First-principles data

crystal; space group; method; cell volume per atom [Å3/atom]
Ta4W; I4/m; r²SCAN; 17.6
SnSiS2Se2; P-1; HSE06+D3; 22.9